Computed values

- tetragonal tin monoxide, isolated sheet, 2-layer stack: DFT (LDA) cleaving energy 0.58 J/m^2